[DFT-PBEsol] ZrS3, Cl substituting for S (3-fold site) in a sheet, 4.17% Cl (remark: doubtful): net spin magnetization integrated over the cell = 0.333 Bohr magnetons, largest local magnetic moment (spin contribution) = 0.123 Bohr magnetons